compound & space group & system & theory & remark & result \\
\hline
rutile SnO2(110) fluorinated to a coverage of 9.3 F atoms/nm² & - & ligand transfer F* + HCl → Cl* + HF, which hands Cl to a top Sn atom (originally bonded to 5 O and 1 F), surface area of 1.29 nm² per cell & HSE06-D3(BJ)//r²SCAN+rVV10 & r2SCAN+rVV10 missed its lab check on barriers; sensitive to the slab's thickness & E(TS) − E(adsorbed state) 0.97 eV; E_TS − E_separated reactants 0.65 eV; activation energy of the reverse reaction, measured from the adsorbed products 1.34 eV; overall activation energy with desorption included, taken as the largest climb from any state to a later one 0.97 eV \\
Mo(110) (clean) & - & band of the bend of CH bonded to two C and two Mo (mixed with the bend of CH bonded to two C and Mo; C-C stretch of CH bonded to two C and Mo; the 4th highest in wavenumber of 7 such; 2 modes per cell) at the reacting site before the step C5H5* + H* → CpH (earlier: CpH dissociates at a bond to H), in-plane cell area of 1.1 nm² & r²SCAN+rVV10 & not checked against measurements & absolute IR intensity A per cell (E-field perpendicular to the surface) 1.3 km/mol \\
Zr diffusion along the Σ9 (221)[1-10] symmetric tilt grain boundary in fcc Cu & - & - & r2SCAN & this method missed its lab check & energy of Zr in the substitutional position above its ground-state configuration there 0.20 eV; relative energy of the substitutional Zr–vacancy pair on Cu sites, referenced to the most stable Zr state there 0.00 eV; relative energy of the Zr interstitial or interstitialcy, referenced to the most stable Zr state there 1.00 eV \\
tantalum diffusion along the (20-21)[1-210] symmetric tilt grain boundary in hexagonal close-packed ruthenium & - & - & r2SCAN & this method missed its lab check & E_a along [1-210], with any defect formation energy included 3.40 eV; E_a along [10-1-4], with any defect formation energy included 4.59 eV; activation energy in the easiest direction minus the bulk value -1.69 eV; activation enthalpy of s·δ·D_gb relative to volume diffusion, lowest-energy direction -2.23 eV \\
(-111) surface of monoclinic HfO2, hydroxylated with 2.3 terminal and 2.3 bridging OH groups per nm², after exchange of OH for F at 3.1 per nm² & - & recoil ejection of HfF from the surface, HfF kicked as a unit along the outward surface normal, shared ligands included, bound by 6 Hf-O and 1 F-Hf bonds, Hf 2.66 Å below the topmost atom, 1.31 nm² supercell, T = 0 K & r²SCAN molecular dynamics & not checked against measurements & estimated residual outward kinetic energy of HfFO2 after escape, for a recoil energy of 29.79 eV 9.28 eV \\
initially clean TiN(100) after adsorption of 1.4 S atoms per nm² & - & reaction S(g) → S(surface), surface area of 0.71 nm² per cell & rev-vdW-DF2//r²SCAN+rVV10 & not checked against measurements; a rebuilt layer, which a real surface needn't reach & cumulative average reaction energy up to this coverage, starting from zero -3.96 eV \\
the reaction HF* → F* + H* on Si-terminated tetragonal MoSi2(112) precovered with 16.9 F per nm² & - & 1.24 nm² cell & r²SCAN+rVV10//rev-vdW-DF2 & the same calculation in rev-vdW-DF2 missed its lab check on clean surfaces' barriers; the surface itself rearranges; the layer has a lower arrangement that the search missed; the barrier may be too high, as the path starts above the reactants' lowest state; the layer rearranges into a higher form than its reference, and a lower one may exist; may include a further rebuilding of the surface & transition-state energy relative to the adsorbed reactant 0.92 eV \\
wurtzite AlN & P63mc & C on N's site next to Ge on Al's site, charge +1, spin 1/2, about Cs symmetry, nucleus: Al with 3 N at 1.86 to 1.88 Å and 1 C at 2.10 Å, 2.1 Å from the atom with the most spin & r²SCAN on HSE06 geometries & - & ²⁷Al nuclear quadrupole coupling constant (NQCC) 13.1 MHz; net unpaired spin inside the atomic Voronoi polyhedron 0.069 electrons \\
a-In–Ga–Zn–O with cation ratio In:Ga:Zn = 1:4:1 & - & O atom (neighbours Ga at 1.92 Å (which has 4 O), Zn at 2.13 Å (4 O), In at 2.14 Å (6 O), In at 2.16 Å (5 O); 3.77 Å from the defect) at an O vacancy holding two H (charge 0; as two H on metals; the missing O was bonded to 2 Ga and 1 Zn; nearest metals Ga at 1.8 Å, Ga at 2.4 Å, Zn at 2.6 Å, Ga at 3.0 Å and Ga at 3.6 Å) & r2SCAN & not checked against measurements; a learned potential made the glass; includes a lasting rearrangement of the glass; with the core hole its sign may differ & O 1s binding energy shift in the initial-state approximation, relative to the O mean in the pristine film 0.53 eV; initial-state contribution to the O 1s binding energy shift, referenced to the same atom with no defect present 0.65 eV \\
binding of I⁻ to [Fe(H2O)6]²⁺ in aqueous solution to form [FeI(H2O)5]⁺ and H2O & - & - & r²SCAN-D4/SMD//B3LYP-D4 with no outer waters & the same calculation in ωB97M-V/SMD missed its lab check; the method's mean absolute error on like measurements is 10.1 log units & log K for binding at 25 °C 3.3 \\
non-crystalline In-Zn oxide of metal composition In:Zn = 1:3 & - & O atom (bonded to 2 In and 1 Zn; 2.75 Å from the defect) at interstitial H (charge -1; as H on metal; nearest metals Zn at 1.6 Å, In at 1.9 Å, Zn at 2.7 Å, Zn at 3.0 Å and Zn at 3.1 Å) & r2SCAN & not checked against measurements; a learned potential made the glass; usually not the lowest form at this charge; without the cell's charged background, about 0.2 eV higher per unit of positive charge; with the core hole its sign may differ & O 1s binding energy shift in the initial-state approximation, relative to the O mean in the pristine film -0.22 eV; initial-state contribution to the O 1s binding energy shift, referenced to the same atom with no defect present 0.06 eV \\
ordered Hf0.5Zr0.5O2 & Pc & pair made of carbon incorporated on the oxygen sublattice and scandium incorporated on the hafnium sublattice, C1-symmetry defect of charge +1 at a 3-fold coordinated oxygen site, polar orthorhombic structure with alternating (001) layers of hafnium and zirconium & r2SCAN & the structure may be metastable in r2SCAN; the ground state's spin is unsure & minimum C-O bond distance at the defect in the 96-site cell with one k-point 1.427 Å; total magnetic moment (spin contribution) 0 μB \\
non-crystalline In-Ga oxide of metal composition In:Ga = 3:1 & - & In atom (neighbours O at 2.09, 2.16, 2.18, 2.21 and 2.29 Å; H at 1.92 Å; nearest metal In at 3.15 Å; 1.92 Å from the defect) at an O vacancy holding two H (charge +2; as one H on metal and a hydroxyl; the missing O was bonded to 3 In and 1 Ga; nearest metals In at 2.1 Å, Ga at 2.2 Å, In at 2.2 Å, In at 2.5 Å and In at 3.4 Å) & LAK ΔSCF on r²SCAN geometries & not checked against measurements; a learned potential made the glass; without the cell's charged background, about 0.2 eV higher per unit of positive charge & indium 3d core-level binding energy minus its mean value in the film without defects 0.02 eV \\
rutile TiO2 & P42/mnm & Rh on Ti's site, charge +2, spin 3/2, about C2 symmetry, nucleus: O with 1 Rh at 1.97 Å and 2 Ti at 1.97 to 1.98 Å, 1.97 Å from the atom with the most spin, mean of 2 alike & HSE06 & the ground state is unsure & oxygen-17 hyperfine interaction tensor eigenvalue closest to zero 0.03 MHz; ¹⁷O A-tensor eigenvalue of intermediate magnitude 2.25 MHz; principal component of A(¹⁷O) with the largest absolute value -3.39 MHz; core-polarisation term of the isotropic ¹⁷O HFCC 0.93 MHz \\
atomic Si adsorbed on Si-terminated tetragonal WSi2(112) precovered with 14.5 O per nm² & - & in-plane cell area 1.24 nm² & optB88-vdW//rev-vdW-DF2 & the same calculation in rev-vdW-DF2 missed its lab check on clean surfaces; the surface itself rearranges; the layer rearranges into a lower form than its reference; may include a further rebuilding of the surface & E_form using SiH4 gas and H2 gas as references -0.35 eV; ΔΔE_ads vs. clean surface (positive = weaker binding) -0.36 eV \\
Ga1 N1 & - & pair made of silicon incorporated on the gallium sublattice and the gallium vacancy, M_tot = 2 μ_B at q = 0, M_tot = 1 μ_B at q = -1 & DD-r²SCAN & the spin is unsure; such values missed their lab check & E(q = 0, R_eq of q = -1) − E(q = 0, R_eq of q = 0) 0.59 eV; Huang-Rhys parameter for charge state 0, from the relaxed geometry of charge state -1 14; ħΩ (charge 0, 0/-1 configuration coordinate) 36 meV; E(q = -1, R_eq of q = 0) − E(q = -1, R_eq of q = -1) 0.65 eV; Huang-Rhys parameter for charge state -1, from the relaxed geometry of charge state 0 15; ħΩ (charge -1, 0/-1 configuration coordinate) 39 meV \\